Computed values

Formula  Space group  Theory  rms displacement u_rms of O along [100] at T = 298 K [Å]  rms displacement of O along the b axis at 298 K [Å]  u_rms,∥c(O, 298 K) [Å]
Ba₃SrO₄  Cmmm, #65  r²SCAN  0.112  0.116  0.112